DFT results

Within rev-vdW-DF2, the surface step Ru(CH<sub>2</sub>CHCH<sub>2</sub>)* + O* → Ru(CH<sub>2</sub>CHCH)* + OH* on the (0001) face of ruthenium is found to have a carbon-hydrogen distance in the activated complex (bond being broken) of 1.42 Å, a hydrogen-oxygen distance in the activated complex (bond being formed) of 1.22 Å, a magnitude of the imaginary frequency at the transition state in the rigid-slab approximation of 1414 cm⁻¹, a net Bader charge of the adsorbate at the transition state of -0.73 e and a zero-point energy contribution to the forward activation barrier of -0.18 eV.
Within PBE0-D3(BJ)//ωB97X-D3(BJ), the gas-phase EI fragmentation WO<sub>2</sub>Cl<sub>2</sub> + e⁻ → [WOCl<sub>2</sub>]⁺ + O + 2e⁻ (remark: not checked against measurements) is found to have a thermodynamic threshold (T = 0 K) of 15.61 eV.
Within HSE06+rVV10 on r²SCAN+rVV10 geometries, one Pt atom on unsupported perfect graphene (remark: the same calculation in r2SCAN+rVV10 missed its lab check) is found to have a binding energy at the global-minimum site with respect to the free atom, positive if bound of 1.60 eV and an E<sub>TS</sub> (through-sheet penetration, free atom = 0) of 8.32 eV.
Al vacancy in CuAl [C2/m] (site of multiplicity 2 and symmetry 2/m, cell with β = 125°) was studied in RPBE + dilute-defect thermodynamics with r²SCAN vibrations (remark: the same calculation in r2SCAN missed its lab check on diffusion in compounds), where its log10 of the equilibrium defect concentration per lattice site at 400 °C in the stoichiometric crystal equals -6.8, its base-10 logarithm of the equilibrium number of defects per lattice site at 400 °C in off-stoichiometric material with 0.2 at.% excess aluminum equals -7.1 and its base-10 logarithm of the equilibrium number of defects per lattice site at 400 °C in off-stoichiometric material with 0.2 at.% excess copper equals -6.5.
the gas-phase reaction B(NMe2)(OiPr)2 → B(OiPr)2 + NMe2 was studied in a collision-limit estimate on PBE0-D3(BJ) (remark: not checked against measurements), where its upper bound on log10(k∞/s⁻¹) at 200 °C equals -29.3, its upper bound on log10(k∞/s⁻¹) at 300 °C equals -20.6 and its upper bound on log10(k∞/s⁻¹) at 400 °C equals -14.5.
Within r²SCAN-D4//ωB97X-D3(BJ), gaseous Cu(acac)(N2) (name: (acetylacetonato)(dinitrogen)copper) (remark: not checked against measurements) is found to have an adiabatic ionisation energy of 7.95 eV.
Within r²SCAN molecular dynamics, a recoiling O atom in SiO2 (α-quartz structure, bonded to 2 Si, 180-atom cell at 0 K, kicked along [-0.37 -0.63 1 -0.83], 23° from pointing at a bonded neighbour, on a line that passes 0.6 Å from the Si atom 1.5 Å ahead, one trajectory after a recoil of 35.7 eV) is found to have a potential energy increase ΔU with respect to the ideal lattice after 313.09 fs of 13.58 eV.
The etch step (*Si)2(*SiH)SiH + NH3(g) → (*Si)(*SiH)SiH(NH2) + *SiH (NH3 breaking the Si-Si back bond) on silicon (100)-(2×1) with a single hydrogen on each dimer atom (1.18 nm² surface cell) was studied in r²SCAN+rVV10 (remark: not checked against measurements), where its adsorption energy of the unreacted molecule (negative = exothermic) equals -0.25 eV and its energy of reaction, separated reactants to product equals 0.29 eV.
An O atom (bonded to 1 Ga and 2 Zn; 3.39 Å from the defect) at an O vacancy (charge 0; the missing O was bonded to 1 In and 2 Ga; nearest metals Ga at 1.7 Å, In at 2.0 Å, Ga at 2.1 Å, Ga at 3.0 Å and Zn at 3.3 Å) in a-InGaZnO<sub>4</sub> model prepared by cooling at 270 K/ps was studied in DFT-r2SCAN (remark: such values missed their lab check; a learned potential made the glass), where its NQCC C_Q for ¹⁷O equals 4.87 MHz and its EFG asymmetry parameter η equals 0.62.
the reaction TiCl<sub>4</sub>* + SiCl<sub>3</sub>* → TiCl<sub>3</sub>* + SiCl<sub>4</sub>* on the Si-terminated C54-TiSi<sub>2</sub>(111) surface was studied in rev-vdW-DF2 (remark: further bonds break past the saddle), where its titanium-chlorine distance in the activated complex (bond being broken) equals 3.50 Å, its chlorine-silicon distance in the activated complex (bond being formed) equals 2.35 Å, its magnitude of the imaginary frequency at the transition state in the rigid-slab approximation equals 75 cm⁻¹, its net Bader charge of the adsorbate at the transition state equals -0.84 e and its zero-point energy contribution to the forward activation barrier equals -0.01 eV.
The ligand transfer F* + Ga(CH3)3 → CH3* + GaF(CH3)2, which hands CH3 to a top Hf atom (originally bonded to 5 F and 3 O) on fluorinated monoclinic HfO2(-111), with 18.3 F per nm² (1.31 nm² cell) was studied in transition-state theory on RPBE//r²SCAN+rVV10 (remark: r2SCAN+rVV10 missed its lab check on barriers; a lower path may exist; the products lie above the transition state; the starting site has a lower form; the surface is metastable, as it has a lower form), where its base-10 logarithm of the forward rate per unoccupied site in s⁻¹, from the gas at 1 Torr, 150 °C equals -15.6, its base-10 logarithm of the forward rate per unoccupied site in s⁻¹, from the gas at 1 Torr, 250 °C equals -12.7 and its base-10 logarithm of the forward rate per unoccupied site in s⁻¹, from the gas at 1 Torr, 350 °C equals -10.8.
The jump of one host Si atom into a neighboring Si vacancy in VSi2 [P6222] (2.47 Å jump with fractional vector 0.33, 0.16, 0.33) was studied in PBEsol + a wind-force scattering model (remark: the same calculation in r2SCAN missed its lab check; its sign is often wrong in transition metals), where its electromigration wind-force coefficient K, Z*<sub>wind</sub> × ρ, with j parallel to the jump vector (negative = force in the direction of electron flow) equals -41 uOhm cm.
the aqueous reaction H2O2 + Ge(OH)3(SiH3) → H2O + Ge(OH)3(OSiH3) (undissociated molecules at 1 mol/L in pure water, no explicit solvent) was studied in PBE0-D3(BJ)/SMD//B3LYP-D4 (remark: checked against only a few measurements), where its Δ<sub>r</sub>G(25 °C) equals -425.0 kJ/mol.
gaseous CFI⁻ (doublet, anion of: fluoroiodomethylene) was studied in ωB97X-D3(BJ), where its ω<sub>harm</sub> (mode 1 of 3, numbered by increasing wavenumber) equals 152 cm⁻¹, its ω<sub>harm</sub> (mode 2 of 3, numbered by increasing wavenumber) equals 365 cm⁻¹ and its ω<sub>harm</sub> (mode 3 of 3, numbered by increasing wavenumber) equals 994 cm⁻¹.
O at an interstitial site in amorphous In-Ga oxide (In:Ga = 1:5 at. ratio) (charge 0, as a peroxide ion, with O bonded to Ga at 1.89 Å, In at 2.19 Å, and O bonded to Ga at 1.92 Å, Ga at 1.99 Å) was studied in DFT-r2SCAN (remark: a learned potential made the glass), where its O–O bond length equals 1.465 Å, its highest local vibrational mode frequency of the defect (harmonic, frozen host) equals 913 cm⁻¹ and its mean Bader atomic charge Q<sub>B</sub> of the specified O atoms equals -0.71 e.
the reaction SiCl3N(CH3)2* → N(CH3)2* + SiCl3* on Si-terminated tetragonal WSi2(112) was studied in optB88-vdW//rev-vdW-DF2 (remark: not checked against measurements), where its reaction energy with each species adsorbed separately equals -0.95 eV.
An In atom (bonded to 5 O at 2.05 to 2.22 Å) in In<sub>2</sub>O<sub>3</sub> in the amorphous state (defect-free quenched configuration #1) was studied in LAK on r²SCAN geometries (remark: such values missed their lab check, which had only other elements; a learned potential made the glass), where its ¹¹⁵In quadrupolar coupling constant C_Q equals 157 MHz.
Substitutional Mo on the Al site in CuAu-I Ga<sub>0.5</sub>Al<sub>0.5</sub>As (chemically ordered alloy) was studied in DFT-HSE06, where its maximum stable charge state equals 1 e and its minimum stable charge q<sub>min</sub> equals -1 e.
Within harmonic transition-state theory on rev-vdW-DF2, the reaction Mo((CH3)3CN)2(N(CH3)2)2* → Mo((CH3)3CN)(N(CH3)2)2* + (CH3)3CN* on Mo(110) precovered with 9.1 H per nm² (surface cell area 1.75 nm²) (remark: this method missed its lab check on clean surfaces' barriers; may be too fast, as any rise to the separated fragments isn't counted) is found to have a decadic logarithm of the forward rate coefficient in s⁻¹ at 200 °C of 7.3, a decadic logarithm of the forward rate coefficient in s⁻¹ at 300 °C of 8.4, a decadic logarithm of the forward rate coefficient in s⁻¹ at 400 °C of 9.2 and a decadic logarithm of the reactive sticking coefficient at 300 °C in the absence of blocking by the layer of 0.0.
Within LAK on r²SCAN geometries, an O atom (bonded to 3 In and 1 Zn; 3.74 Å from the defect) at interstitial H (charge -1; as a hydroxyl; nearest metals Ga at 2.3 Å, Ga at 2.4 Å, Zn at 2.6 Å, Zn at 2.6 Å and Zn at 2.6 Å) in a-In–Ga–Zn–O with cation ratio In:Ga:Zn = 2:1:1 (remark: such values missed their lab check; a learned potential made the glass; it may ionize in a larger cell; metals trap two of the electrons, and in HSE06 such forms are almost never as stable as charge +1) is found to have a NQCC C_Q for ¹⁷O of 2.56 MHz.
An O atom (bonded to 2 In and 2 Zn at 1.98 to 2.18 Å) in amorphous In-Ga-Zn oxide (In:Ga:Zn = 5:1:6) (defect-free, quenched sample 3) was studied in HSE06 on r²SCAN geometries (remark: such values missed their lab check; a learned potential made the glass), where its NQCC C_Q for ¹⁷O equals 4.47 MHz.
Within r²SCAN+rVV10//PBE0-D3(BJ), the gas-phase reaction Al(CH3CH(CH2)CH3)Br2 → AlHBr2 + CH3C(CH2)CH3 (remark: the same calculation in ωB97M-V missed its lab check) is found to have a ΔH<sub>r</sub>(T = 298 K) of 117.9 kJ/mol.
Within DFT-r2SCAN, Si-alloyed polar Pca2₁ HfO<sub>2</sub> with Si on 6.25% of cation sites (Hf<sub>30</sub>Si<sub>2</sub>O<sub>64</sub> SQS (one configuration), (001) film strained biaxially by -3%, collective polarization reversal, anions crossing the cation planes, Pbcm-mediated) (remark: not checked against measurements) is found to have a transition-state energy for polarization switching, relative to the initial polar state of 156.9 meV per formula unit, an energy offset of the reversed-polarization state from the starting state, without dopant migration of 0.3 meV per formula unit and a P<sub>s</sub> = ΔP/2 along the c axis of 73.7 μC cm⁻².
Within RPBE//rev-vdW-DF2, chain-C6 adsorbed on Si-terminated Mo3Si(110) (chain-C6: a chain of bare carbon atoms) (remark: the same calculation in rev-vdW-DF2 missed its lab check) is found to have a formation energy (reference species: CH<sub>4</sub>(g), H<sub>2</sub>(g)) of 12.36 eV.